DFT results

ZrGe2 [Cmcm], (021) surface by r²SCAN (remark: on (021), nearest to Ge and Zr) → H2 dissociation barrier starting from the gas-phase molecule at the r2SCAN level 0.35 eV, r²SCAN barrier height ΔE‡ for dissociating adsorbed H2 0.46 eV, r2SCAN TS energy for H2 dissociation relative to the gas-phase molecule and clean surface 0.35 eV